Computed values

[DFT-HSE06] Gd2TiO5 in Pnma: electronic dielectric constant = 3.95, optical index n = 1.99, optical birefringence = 0.021, below-gap reflectance = 0.109, high-frequency polarizability α∞ = 13.2 Å³ per formula unit